Simulation summary

crystal, space group, functional, result
CsF12K3Mg4, Cmcm, r2SCAN+rVV10, average surface energy γ_avg of the Wulff particle 0.35 J/m2; largest {hkl} Wulff area fraction 63 %; Wulff shape flatness 3.43; elongation of the equilibrium crystal shape 1.02; degree of sphericity of the equilibrium crystal habit 0.67; E_f of a 5 nm nanoparticle -3.539 eV atom⁻¹
COSc2 (10-14), R-3m, r2SCAN, work function φ 3.32 eV